DFT results

Task: estimate the PBEsol result for Nb1 Ru6 Ta5 (No. 12) (2 GPa).
Answer: volume 15.4 Å³/atom

Q: What does PBEsol give for HfTa4C5 (C2/m)?
A: The volume is 11.2 Å³/atom.

Task: estimate the PBE result for Cr1 N5 Ti3 Zr1 (No. 107).
Answer: volume 10.1 Å³/atom

Q: What does MACE-MPA-0 (machine-learned potential) give for O9 Pb3 Ti2 Zr1 (No. 123)?
A: The volume is 13.4 Å³/atom.

Task: estimate the CHGNet 0.3.0 (machine-learned potential) result for layered perovskite Sr2MoO4.
Answer: volume 15.0 Å³/atom

Task: estimate the PBE result for Ga1 Ni1 Sm1 (No. 62).
Answer: volume 18.8 Å³/atom

Q: What does SevenNet-0 (machine-learned potential) give for Cl6 Ge1 Sn1 Tl2 (No. 6)?
A: The volume is 33.4 Å³/atom.

Task: estimate the LDA result for GaAl3P3As (R3m) (+2.4% uniaxial strain along [0001]).
Answer: volume 20.9 Å³/atom